Calculated properties

[HSE06] Ga2AsSb in I-42d, Se substituting for As, 1 in 8 (remark: doubtful: it includes the strain energy of another functional's geometry): substitution energy = 0.67 eV
[LDA] Mo-Ni-Cu compound MoNiCu in P-6m2, (11-20) surface, 10.2 Å film: density of states N(E) averaged over approximately E_F ± 0.2 eV = 1.010 states/eV per atom
[HSE06] Zr3Ti3CoSe2 in P-62m: E_form = -0.76 eV/atom
[HISS] cesium potassium carbide CsKC2 in Pnma, (010) surface, 11.7 Å film: E_vac − E_CBM = 0.64 eV
[PBEsol] BaMo2O6 in C2/m: cell volume per atom = 14.8 A^3/atom
[HSE06] Cs-Na-Pb compound Cs3NaPb4 in P21/m: theoretical maximum gap around the Fermi energy = 0.931 eV, theoretical E_gap (HOMO-LUMO) = 0.931 eV
[r2SCAN+D3(BJ)] ZrSSe in Pmn21, sheet, 3 layers (remark: doubtful): E_vac − E_CBM = 5.20 eV
[r2SCAN] Ti5In2Sb in I4/mmm, (100) surface, 4.1 Å film: density of states N(E) averaged over approximately E_F ± 0.2 eV = 0.960 states/eV per atom
[r2SCAN] Mg-Pt-Ag compound Mg6Pt2Ag in P-3m1, (10-10) surface, 11.9 Å film: E_surf = 1.13 J/m2
[PBEsol] potassium lithium tin telluride K2Li2SnTe4 in Fmm2, (110) surface, 17.3 Å film: VBM depth below vacuum = 5.43 eV
[r2SCAN] Sr-Sc-In compound Sr3ScIn12 in P4/mmm, neutral In_Sr defect (site 1 of 2), 32-atom cell: density of states N(E) averaged over approximately E_F ± 0.4 eV = 0.475 states/eV per atom
[r2SCAN+rVV10] Fe3Ir3Co8 in Cmmm: net magnetic moment μ = 1.85 μB per atom
[r2SCAN] Au-Cu-Zn compound AuCu2Zn in Pmmm, (110) surface, 4.4 Å film (remark: doubtful): density of states N(E) averaged over approximately E_F ± 0.2 eV = 0.356 states/eV per atom
[r2SCAN] Ti3W2Zn in P4/mmm, (110) surface, 6.7 Å film: mean NN distance = 2.661 Å, slab thickness d between the centres of the outermost atoms = 4.441 Å, shortest interatomic distance = 2.619 Å
[r2SCAN] hafnium zirconium palladium arsenide HfZr2Pd4As4 in P1, neutral Zr_i defect, 33-atom cell, from the pure elements: formation energy = -1.63 eV
[TM] platinum phosphide Pt5P2 in C2/c (remark: doubtful: it includes the strain energy of another functional's geometry): E_form = -0.36 eV/atom